First-principles data

## orthorhombic nickel monosilicide (Pnma), substitutional-interstitial Pt-H pair (Pt on the Ni site), MnP prototype, 96-site supercell, pair distance 2.16 Å, no common host neighbour, H coordinated by 2 Ni
r2SCAN results
remark: not checked against measurements
E_b (positive if bound): -0.171 eV

## the gas-phase dissociation CuCp(PH3) → Cu(PH3) + Cp
CCSD(T)//ωB97X-D3(BJ) results
remark: not checked against measurements
bond cleavage energy at 0 K: 4.05 eV

## gaseous CH2=CF, name: 1-fluorovinyl radical
G0W0@ωB97X-D3(BJ)//ωB97X-D3(BJ) results
remark: not checked against measurements
electron binding energy of occupied level 7, numbered downward from the highest with degenerate levels taken together: 17.4 eV
electron binding energy of occupied level 8, numbered downward from the highest with degenerate levels taken together: 17.5 eV
electron binding energy of occupied level 9, numbered downward from the highest with degenerate levels taken together: 18.1 eV
electron binding energy of occupied level 10, numbered downward from the highest with degenerate levels taken together: 20.9 eV
electron binding energy of occupied level 11, numbered downward from the highest with degenerate levels taken together: 25.1 eV
electron binding energy of occupied level 12, numbered downward from the highest with degenerate levels taken together: 39.3 eV

## the gas-phase reaction Ti(N(CH3)2)4 + Si(NH2)4 → Ti(N(CH3)2)3(NH2) + Si(NH2)3(N(CH3)2), second reactant: a molecular model of an amino group; surface modeled: silicon nitride
ωB97X-D3(BJ) results
r(Ti–N) for the bond formed in the first product: 1.93 angstrom
Mayer's bond order for the new titanium-nitrogen bond in the first-listed product: 1.04
Hirshfeld partial charge on the Ti atom of the first product: 0.51 e
new Si–N bond length in the second product: 1.72 angstrom
Mayer bond order between the newly bonded Si and N atoms in the second product: 1.11
Hirshfeld charge on Si in the second product: 0.47 e

## amorphous Ga-Zn-O with Ga:Zn = 2:1, O atom (neighbours Ga at 1.88 Å (which has 4 O), Ga at 1.90 Å (4 O), Ga at 1.92 Å (5 O)), defect-free, melt-quenched sample 6
HSE06 ΔSCF on r2SCAN geometries results
remark: not checked against measurements; a learned potential made the glass
XPS chemical shift ΔE_b of the O 1s level relative to its mean in the defect-free film: 0.60 eV

## an O vacancy near the interface of amorphous Al2O3 on amorphous SiO2, 0.9 Å into the amorphous SiO2 from interface 1, total charge 0, reaction: Si-Si + a free H atom → Si• + H-Si, or a bridge of H
RPBE results
remark: one path at one site in one model; not checked against measurements
barrier height for the reverse reaction: 0.43 eV

## vacancy of In beside an adatom of H in free-standing monolayer InSe
HSE06 results
remark: not checked against measurements
binding energy E_b (neutral defects, positive = bound): 2.69 eV

## bare NiAl(110), ordered monolayer of the alkyne C10H18 (R-C≡CH → RCC* + ½ H2, R = octyl)
r2SCAN+rVV10 on rev-vdW-DF2 geometries results
remark: this kind of calculation missed its lab check
grafting density σ with the lower energy per molecule (tested at 3.46 and 4.33): 4.33 molecules/nm²

## MgF2(110) surface, reaction Mg(CH3COO)* + F* → Mg vacancy + MgF(CH3COO)(g) at a top Mg atom (originally bonded to 5 F), periodic surface cell, 1.58 nm² in area
ωB97M-V//r2SCAN+rVV10 results
remark: not checked against measurements
etch product desorption energy: 6.00 eV

## one In atom on a suspended 1H-MoS2 monolayer having a single upper-face S vacancy, with 6% biaxial tensile strain
HSE06+rVV10 on r2SCAN+rVV10 geometries results
remark: not checked against measurements; assumes that the spin changes freely
permeation barrier through the sheet from the upper side, relative to the adsorption site where the atom lands: 2.55 eV
activation energy for passing through the sheet from below, starting from the landing site: 2.31 eV

## the gas-phase protolysis Ru(acac)2(CO)2 + HCl → Ru(acac)Cl(CO)2 + Hacac, Hacac: acetylacetone (enol), acac: acetylacetonate
transition-state theory with Eckart tunneling on PW6B95-D3(BJ)//ωB97X-D3(BJ) (ωB97X-V for some structures) results
remark: the same calculation in ωB97M-V missed its lab check on rates
log10 of the high-pressure-limit rate constant (cm³ molecule⁻¹ s⁻¹) at 100 °C: -23.4
log10 of the high-pressure-limit rate constant (cm³ molecule⁻¹ s⁻¹) at 200 °C: -21.2
log10 of the high-pressure-limit rate constant (cm³ molecule⁻¹ s⁻¹) at 300 °C: -19.8
log10 of the high-pressure-limit rate constant (cm³ molecule⁻¹ s⁻¹) at 400 °C: -18.8

## cleavage of the Si-N bond in Si(NHSiH3)2F-NHSiH3 (Si3N4 cluster model) by aqueous HF in the presence of H3PO4, microsolvated by 3 additional H2O, c(preassociated etchant) = 1 mol/L, associative path
ωB97M-V/SMD//B3LYP-D4 results
remark: this method missed its lab check; the change with temperature is unreliable; another of the molecules may react from a side branch more easily; rough, as its top isn't a saddle; ωB97M-V's Si-N barriers are far below those from measured etch rates
ΔG‡ at 80 °C (maximum rise in G from the reactants or any prior minimum): 49.9 kJ/mol
lg(k/s⁻¹) per bond from Eyring theory at 80 °C and c(preassociated etchant) = 1 mol/L: 5.5
ΔG‡ at 160 °C (maximum rise in G from the reactants or any prior minimum): 66.1 kJ/mol
lg(k/s⁻¹) per bond from Eyring theory at 160 °C and c(preassociated etchant) = 1 mol/L: 5.0